DFT results

## GeBi<sub>2</sub>Te<sub>4</sub> (R-3m), neutral O<sub>i</sub> center, 28-atom cell
rev-vdW-DF2 results
calculated widest band gap in the vicinity of the Fermi level: 0.623 eV
calculated energy gap between occupied and unoccupied states: 0.623 eV
measured: undoped GeBi2Te4 (R-3m): optical gap 0.23 eV (298 K)

## zincblende Si<sub>0.5</sub>Ge<sub>0.5</sub>, (110) slab, 9.8 Å film, hydrogen-capped
revPBE results
CBM depth below vacuum: 3.33 eV

## Mg<sub>3</sub>CuO<sub>4</sub> (Pm-3m)
r2SCAN results
a: 4.192 Å

## GaSb (gallium(III) antimonide)
PBEsol results
longitudinal wave speed c<sub>L</sub> in a polycrystal: 4.072 km s⁻¹
v<sub>t</sub> (polycrystal): 2.350 km s⁻¹
θ<sub>D</sub> from the mean sound velocity: 254.2 K
measured: longitudinal speed of sound 4.3 km/s, transverse speed of sound 2.52 km/s, Debye temperature 269 K (zincblende, calorimetric, low-temperature limit)

## MnSn2 (I4/mcm), (101) surface, 6.2 Å film
PBEsol results
D(E) averaged from about 0.2 eV below to about 0.2 eV above E<sub>F</sub>: 0.773 states/eV per atom
spin polarization P close to the Fermi level: -24.94 %
maximum local spin moment: 2.744 Bohr magnetons

## MoP (molybdenum monophosphide) (P-6m2), Se<sub>P</sub> center, under -0.8% of biaxial strain in the (0001) plane, 12.5% Se
PBE results
D(E) averaged from about 0.4 eV below to about 0.4 eV above E<sub>F</sub>: 0.387 states/eV per atom

## Co3Pd (Pmm2)
EAM (force field) results
B<sub>0</sub>: 179 GPa

## Ti2ZnSn (Pmmm), neutral Sn vacancy, 32-atom cell
PBEsol results
avg. 1NN radial relaxation around the defect (+ outward, − inward): -0.045 Å
maximum change in position of a host atom: 0.150 Å